Calculated properties

Q: What does r²SCAN+D3(BJ) give for the neutral $\mathrm{V_{Hf}}$ defect (site 1 of 4) in monoclinic Hf$_{4}$S$_{3}$Se$_{5}$ (Pm) (calculated in a cell of 24 atoms) (remark: doubtful: the cell, or its vacuum, may be too small for this result)?
A: The mean outward shift of the defect site's first shell of neighbours is 0.040 Å and the largest shift of a host atom is 1.192 Å.